Simulation summary

According to DFT-r2SCAN, InNi8La3 (R3m, No. 160) (remark: metallic, and in good metals electrons carry most of the heat) has a K/G of 3.33, a longitudinal wave velocity of 4.30 km s⁻¹, a transverse sound velocity of 1.99 km s⁻¹, an average speed of sound of 2.24 km s⁻¹, a Debye temperature of 267 K and a κ_min of 0.74 W m-1 K-1. According to DFT-r2SCAN, CaZrS3 (Pnma) has a K/G of 2.18, a longitudinal wave velocity of 5.71 km s⁻¹, a transverse sound velocity of 3.05 km s⁻¹, an average speed of sound of 3.40 km s⁻¹, a Debye temperature of 368 K and a κ_min of 0.87 W m-1 K-1. At the DFT-r2SCAN level, AuCu2La3 (P-3m1, No. 164) (remark: metallic, and in good metals electrons carry most of the heat) shows a K/G of 3.02, a longitudinal wave velocity of 3.29 km s⁻¹, a transverse sound velocity of 1.58 km s⁻¹, an average speed of sound of 1.77 km s⁻¹, a Debye temperature of 180 K and a κ_min of 0.42 W m-1 K-1. At the DFT-r2SCAN level, VNi2Se4 (C2/m, No. 12) (remark: metallic, and in good metals electrons carry most of the heat) shows a K/G of 1.68, a longitudinal wave velocity of 4.60 km s⁻¹, a transverse sound velocity of 2.65 km s⁻¹, an average speed of sound of 2.94 km s⁻¹, a Debye temperature of 334 K and a κ_min of 0.80 W m-1 K-1. According to r2SCAN+U+rVV10, MnNiI4 (R-3m, No. 166) has a K/G of 1.73, a longitudinal wave velocity of 2.66 km s⁻¹, a transverse sound velocity of 1.52 km s⁻¹, an average speed of sound of 1.69 km s⁻¹, a Debye temperature of 158 K and a κ_min of 0.32 W m-1 K-1. At the DFT-r2SCAN level, Ga2RuMg (P2_1/c, No. 14) (remark: metallic, and in good metals electrons carry most of the heat) shows a K/G of 2.23, a longitudinal wave velocity of 5.01 km s⁻¹, a transverse sound velocity of 2.65 km s⁻¹, an average speed of sound of 2.97 km s⁻¹, a Debye temperature of 347 K and a κ_min of 0.89 W m-1 K-1. At the DFT-r2SCAN level, ZnPdNiSc (F-43m, No. 216) (remark: metallic, and in good metals electrons carry most of the heat) shows a K/G of 6.78, a longitudinal wave velocity of 4.56 km s⁻¹, a transverse sound velocity of 1.60 km s⁻¹, an average speed of sound of 1.82 km s⁻¹, a Debye temperature of 222 K and a κ_min of 0.72 W m-1 K-1. According to DFT-r2SCAN, Sc2SrS4 (Cmcm, No. 63) has a K/G of 1.79, a longitudinal wave velocity of 6.25 km s⁻¹, a transverse sound velocity of 3.54 km s⁻¹, an average speed of sound of 3.93 km s⁻¹, a Debye temperature of 420 K and a κ_min of 0.95 W m-1 K-1. According to DFT-r2SCAN, PbPdYb (P-62m, No. 189) (remark: metallic, and in good metals electrons carry most of the heat) has a K/G of 2.68, a longitudinal wave velocity of 3.07 km s⁻¹, a transverse sound velocity of 1.53 km s⁻¹, an average speed of sound of 1.72 km s⁻¹, a Debye temperature of 181 K and a κ_min of 0.43 W m-1 K-1. According to DFT-r2SCAN, GaK3O3 (C2/m, No. 12) has a K/G of 2.41, a longitudinal wave velocity of 4.66 km s⁻¹, a transverse sound velocity of 2.41 km s⁻¹, an average speed of sound of 2.70 km s⁻¹, a Debye temperature of 308 K and a κ_min of 0.78 W m-1 K-1. At the r2SCAN+rVV10 level, C12H16AuNS (P-1) shows a K/G of 2.10, a longitudinal wave velocity of 2.86 km s⁻¹, a transverse sound velocity of 1.54 km s⁻¹, an average speed of sound of 1.72 km s⁻¹, a Debye temperature of 241 K and a κ_min of 0.73 W m-1 K-1. At the DFT-r2SCAN level, Ca3C3Se (P1, No. 1) shows a K/G of 2.44, a longitudinal wave velocity of 5.36 km s⁻¹, a transverse sound velocity of 2.76 km s⁻¹, an average speed of sound of 3.09 km s⁻¹, a Debye temperature of 350 K and a κ_min of 0.88 W m-1 K-1. According to DFT-r2SCAN, Sr2Au6Zn3 (R-3c) (remark: metallic, and in good metals electrons carry most of the heat) has a K/G of 3.52, a longitudinal wave velocity of 3.23 km s⁻¹, a transverse sound velocity of 1.46 km s⁻¹, an average speed of sound of 1.65 km s⁻¹, a Debye temperature of 180 K and a κ_min of 0.46 W m-1 K-1. At the DFT-r2SCAN level, VBO4 (I-4, No. 82) shows a K/G of 0.82, a longitudinal wave velocity of 4.61 km s⁻¹, a transverse sound velocity of 3.14 km s⁻¹, an average speed of sound of 3.42 km s⁻¹, a Debye temperature of 423 K and a κ_min of 1.0 W m-1 K-1. At the DFT-r2SCAN level, Sn4Pt2Rh (C2/m, No. 12) (remark: metallic, and in good metals electrons carry most of the heat) shows a K/G of 2.64, a longitudinal wave velocity of 3.70 km s⁻¹, a transverse sound velocity of 1.86 km s⁻¹, an average speed of sound of 2.08 km s⁻¹, a Debye temperature of 224 K and a κ_min of 0.54 W m-1 K-1. According to DFT-r2SCAN, InNi5Si (P4/mmm, No. 123) (remark: metallic, and in good metals electrons carry most of the heat) has a K/G of 2.83, a longitudinal wave velocity of 5.62 km s⁻¹, a transverse sound velocity of 2.76 km s⁻¹, an average speed of sound of 3.10 km s⁻¹, a Debye temperature of 398 K and a κ_min of 1.2 W m-1 K-1.